1. model Ru native oxide: disordered RuO2 overlayer on Ru(0001), 3.8 OH per nm², reaction O-[C3H9Si]* + Ru(EtCp)2 → O-Ru(EtCp)* + [C3H9Si]EtCp (Ru(EtCp)2 = bis(ethylcyclopentadienyl)ruthenium) at a full inhibitor layer of (dimethylamino)trimethylsilane (bound by SiMe3(NMe2) + H* → SiC3H9* + C2H7N; 2.5 per nm²), less one molecule per cell,, 1.57 nm² supercell, gas pressure 10 Pa: transition-state theory on optB88-vdW//r2SCAN+rVV10 (remark: not checked against measurements; a structure isn't fully relaxed; from a constrained structure, not a true saddle; its electronic state is in doubt; one patch of a glass that a learned potential made; other bonds change too; the final products' energy is unknown; with estimated vibrations) base-10 logarithm of the per-site net rate in s⁻¹ at 150 °C, assuming no competing reactions -30.9, base-10 logarithm of the per-site net rate in s⁻¹ at 250 °C, assuming no competing reactions -25.2, base-10 logarithm of the per-site net rate in s⁻¹ at 350 °C, assuming no competing reactions -21.3
2. amorphous HfO2 (6.7 OH/nm²) after the reaction O-H* + Ru(PhEt)(Et-chd) → O-Ru(PhEt)(Et-chd·H)*, reaction Ru(PhEt)(Et-chd·H)* + H2 → RuH(PhEt)(Et-chd·H)* + H* (with that H on an atom that held the fragment), 1.19 nm² supercell, gas pressure 10 Pa: transition-state theory on r2SCAN+rVV10 (remark: not checked against measurements; a lower path may exist; one patch of a glass that a learned potential made; the precursor's own reaction is doubtful; with estimated vibrations) log10 of the frequency factor for reaction of the adsorbed molecule in s⁻¹ at 250 °C 11.9, common logarithm of the forward reaction rate coefficient (per second, from the adsorbed state) at 250 °C 0.6
3. O-precovered W(110) (θ = 0.5 ML, threefold hollows, 2×1 structure), MoOCl4 adsorbed, 1.13 nm² supercell: r2SCAN+rVV10 (remark: a structure isn't fully relaxed; includes a rearrangement of the surface) shortest molybdenum–tungsten distance, from the molecule to the surface 2.78 Å, shortest oxygen–tungsten distance, from the molecule to the surface 2.04 Å, shortest chlorine–tungsten distance, from the molecule to the surface 2.46 Å, maximum Mo-O bond strain in the molecule on adsorption 18 %, net QTAIM (Bader) charge of the adsorbed species -1.55 e
4. bare Ru(0001), (1-ethyl-1,4-cyclohexadiene)(ethylbenzene)ruthenium adsorbed on a full inhibitor layer of (dimethylamino)trimethylsilane (bound by SiMe3(NMe2) → SiC5H14N* + ½ H2; 1.9 per nm²), 1.57 nm² cell: r2SCAN+rVV10 (remark: not checked against measurements) molecular adsorption energy, E(surface + molecule) − E(surface) − E(molecule) -0.78 eV
5. TiN(111) with a full layer of O in the places of the next N, and H on one O in three, carrying the product of O-H* + WF6 → O-WF5* + HF, H2 adsorbed, 0.93 nm² supercell, gas pressure 10 Pa: transition-state theory on optB88-vdW//r2SCAN+rVV10 (remark: not checked against measurements) log10(θ) at adsorption-desorption equilibrium for the intact molecule, 250 °C, reactions ignored -6.8
6. amorphous SiO2 after drying, with exposed, strained Si and a free OH coverage of 1.4 per nm², reaction HfCl4 → HfCl3* + Cl* (opening one of the surface's Si-O bonds), 1.45 nm² supercell, gas pressure 10 Pa: transition-state theory on ωB97M-V//r2SCAN+rVV10 (remark: r2SCAN+rVV10 missed its lab check on sticking probabilities; a higher saddle may lie on the way; one patch of a glass that a learned potential made; the slab has a lower form) base-10 logarithm of the per-site net rate in s⁻¹ at 150 °C, assuming no competing reactions 4.2, base-10 logarithm of the per-site net rate in s⁻¹ at 250 °C, assuming no competing reactions 4.1, base-10 logarithm of the per-site net rate in s⁻¹ at 350 °C, assuming no competing reactions 4.1, base-10 logarithm of the per-site net rate in s⁻¹ at 450 °C, assuming no competing reactions 4.0
7. bare Cu(111) slab, reaction Ru(dmpd)2 → Ru(dmpd)* + dmpd* (Ru(dmpd)2 = bis(2,4-dimethylpentadienyl)ruthenium) at a full inhibitor layer of butanethiol (bound by BuSH → C4H9S* + ½ H2; 6.1 per nm²), 1.48 nm² supercell, gas pressure 10 Pa: transition-state theory on r2SCAN+rVV10 (remark: not checked against measurements; a surface atom is drawn up, over an unknown barrier; from a constrained structure, not a true saddle; the final products' energy is unknown; with estimated vibrations) base-10 logarithm of the per-site net rate in s⁻¹ at 150 °C, assuming no competing reactions -49.1, base-10 logarithm of the per-site net rate in s⁻¹ at 250 °C, assuming no competing reactions -39.8, base-10 logarithm of the per-site net rate in s⁻¹ at 350 °C, assuming no competing reactions -33.5
8. amorphous Si2N2O with 1.7 NH2, 3.4 OH and 3.4 NH per nm², bis(ethylbenzene)molybdenum adsorbed, 1.18 nm² cell: transition-state theory on optB88-vdW//r2SCAN+rVV10 (remark: not checked against measurements; one patch of a glass that a learned potential made; the slab has a lower form) kB T² d ln k_des/dT for molecular desorption at 250 °C 1.01 eV, base-10 logarithm of the rate constant for desorption of the intact molecule in s⁻¹ at 150 °C 5.9, base-10 logarithm of the rate constant for desorption of the intact molecule in s⁻¹ at 250 °C 8.3, base-10 logarithm of the rate constant for desorption of the intact molecule in s⁻¹ at 350 °C 9.8, base-10 logarithm of the rate constant for desorption of the intact molecule in s⁻¹ at 450 °C 10.9
9. Si(110):H with one Si–H bond per top-layer atom, Si3H8 adsorbed, 1.25 nm² supercell: optB88-vdW//r2SCAN+rVV10 (remark: not checked against measurements) molecular adsorption energy, E(surface + molecule) − E(surface) − E(molecule) -0.49 eV
10. hydroxylated rutile SnO2(110), with 4.7 terminal OH and 4.7 bridging OH per nm², reaction O-H* + MoOCl4 → O-MoOCl3* + HCl, 1.29 nm² cell: HSE06-D3(BJ)//r2SCAN+rVV10 (remark: not checked against measurements; other bonds change too; sensitive to the slab's thickness) reaction energy with the products still adsorbed, referenced to the separated reactants -0.98 eV, overall energy change of reaction from isolated reactants to isolated products -0.47 eV, desorption energy of the gaseous by-product 0.51 eV
11. a-WO3 surface (4.1 OH nm⁻²) representing the native oxide of tungsten, reaction Mo(NMe2)4 → Mo(NMe2)3* + NMe2* (Mo(NMe2)4 = tetrakis(dimethylamido)molybdenum), 1.46 nm² supercell, gas pressure 10 Pa: transition-state theory on HSE06-D3(BJ)//r2SCAN+rVV10 (remark: r2SCAN+rVV10 missed its lab check on sticking probabilities; from a constrained structure, not a true saddle; its electronic state is in doubt; one patch of a glass that a learned potential made; the product can fall back, so it assumes a further step that takes 1 s; with estimated vibrations) base-10 logarithm of the per-site net rate in s⁻¹ at 150 °C, assuming no competing reactions 3.5, base-10 logarithm of the per-site net rate in s⁻¹ at 250 °C, assuming no competing reactions -0.2, base-10 logarithm of the per-site net rate in s⁻¹ at 350 °C, assuming no competing reactions -2.7, base-10 logarithm of the per-site net rate in s⁻¹ at 450 °C, assuming no competing reactions -4.5